First-principles data

r2SCAN gives a Si dangling bond (backed by two C and one N) with As substituted for the Si, near the interface of nitrided SiO<sub>2</sub> on 4H-SiC(11-20) (distance 0.7 Å from interface 2 into 4H-SiC) (remark: one site in one model; shallow levels aren't counted) a stable charge across the gap of 4H-SiC of 0.00 e.

PBEsol on HSE06 geometries gives the Cd-C pair (Cd<sub>In</sub>–C<sub>P</sub>) in InP (charge -1, spin 1/2, about C3v symmetry, nucleus: P with 3 In at 2.53 to 2.55 Å and 1 Cd at 2.56 Å, 4.3 Å from the atom with the most spin, mean of 3 alike) (remark: the isotropic part lacks core polarization; in a test radical the isotropic part was over 25% off the all-electron value) an isotropic ³¹P hyperfine coupling a of 8.91 MHz and an axial ³¹P hyperfine coupling b (A∥ = a + 2b) of 10.2 MHz.

HSE06 predicts that a Na substitutional on Zn in ordered Mg<sub>0.5</sub>Zn<sub>0.5</sub>O in Pmc2<sub>1</sub> (alloy with an ordered atomic arrangement) (remark: a further charge may be stable; not checked against measurements) has a lowest stable charge of -1 e.

r2SCAN on HSE06 geometries gives Ca on Ga's site next to interstitial H in wurtzite GaN in P63mc (charge +1, spin 1/2, about C1 symmetry) a net spin on all the Ca atoms of 0.03 electrons, a net spin on all the Ga atoms of -0.03 electrons, a net spin on all the H atoms of 0.00 electrons and a net spin on all the N atoms of 1.00 electrons.

PBEsol on r2SCAN geometries predicts that one impact of a neutral 5 eV Cl atom on rearranged form of amorphous Si3N4 with NH2 and NH (incident along the normal, aimed at a point 0.1 Å from the highest Si atom, on a line that passes 0.60 Å from H 0.7 Å above the top and 0.66 Å from N at the top, slab at 0 K) (remark: not checked against measurements; one trajectory, not a mean; a learned potential made the glass) has a lasting energy change (of the relaxed slab holding the Cl and whatever left it, at rest, over the untouched slab and the free projectile) of -1.75 eV.

LAK on r2SCAN geometries gives an O atom (of a hydroxyl; neighbours Ga at 1.92 Å (which has 4 O), In at 2.15 Å (4 O); H at 0.987 Å; 0.99 Å from the defect) at an O vacancy holding two H (charge +2; as one H on metal and a hydroxyl; the missing O was bonded to 3 In and 1 Ga; nearest metals In at 2.0 Å, In at 2.2 Å, Ga at 2.4 Å, In at 2.8 Å and In at 3.8 Å) in amorphous In-Ga oxide (In:Ga = 1:1) (remark: such values missed their lab check; a learned potential made the glass) a quadrupole coupling C_Q of ¹⁷O of 7.20 MHz and a field-gradient asymmetry η of 0.40.

r2SCAN predicts that an In atom (with a share of the trapped electrons; neighbours O at 2.12, 2.18, 2.20 and 2.26 Å; nearest metal In at 2.92 Å; 3.71 Å from the defect) at interstitial H (charge -1; as a hydroxyl; nearest metals In at 2.5 Å, In at 2.5 Å, In at 2.5 Å, Ga at 2.9 Å and Ga at 3.1 Å) in amorphous In-Ga-O with In:Ga = 1:2 (remark: a learned potential made the glass; metals trap two of the electrons, and in HSE06 such forms are almost never as stable as charge +1; includes a lasting rearrangement of the glass) has a gain of s electrons in the atom's sphere (relative to the same atom without the defect) of 0.07.

r2SCAN+rVV10 predicts that Si in place of Hf at the 180° domain wall on (010) in polar orthorhombic (Pca21) HfO2 (with the tetragonal pattern kept and the polar layers in register, at +1% biaxial strain across the polar axis, charge 0, defect at (0, 0, 0) of the non-polar parent's cell, one defect per 53 Å² of wall) has a shortest bond of Si (at its best place at the wall) of 1.67 Å, a Bader charge of Si (at its best place at the wall) of 3.30 e, a shortest bond of Si (in its preferred domain) of 1.72 Å and a Bader charge of Si (in its preferred domain) of 3.29 e.